Cd2Ni3O8 [C2/m] by r2SCAN+rVV10 → calculated density 6.35 g/cc, decomposition energy ΔE_d (compound minus competing phases) -50 meV atom⁻¹, atomization energy per atom 4.20 eV atom⁻¹
NaAl3O6H2 [R-3m] by r²SCAN → static dielectric constant ε_0 18